Calculated properties

At the r²SCAN+rVV10 level, the reaction O-Ta(NMe2)4* + H2O + H2O → O-Ta(NMe2)3(OH)* + HNMe2 + H2O (co-reactant's ligand exchange; following O-H* + Ta(NMe2)5 → O-Ta(NMe2)4* + HNMe2; the grafted Ta is bonded to one O of the surface) on low-cristobalite SiO2(101) carrying 4.9 single (Q³) SiOH groups per 100 Å² (periodic cell with a 1.63 nm² cross section) shows a highest occupied level of the slab relative to the vacuum level after the reaction and removal of any gaseous product of -5.12 eV, an E_LUMO of the reacted slab vs. vacuum (any gas-phase product removed) of -1.50 eV and a change in outward dipole moment per cell from the pre-reaction to the post-reaction surface (any gaseous product removed) of -0.12 e Å.
According to r²SCAN+rVV10, the reaction GeH3SiH3(g) → GeH2SiH3* + H* (dissociative adsorption) at facing atoms of two dimer rows (bare Si and bare Si) on (2×1) Si(001) at zero adsorbate coverage (periodic cell with a 2.36 nm² cross section) (remark: its k-points omit Γ, so the gap may be too wide) has a slab HOMO energy vs. vacuum before reaction of -5.35 eV and a position of the initial slab's lowest empty electronic state relative to E_vac of -4.77 eV.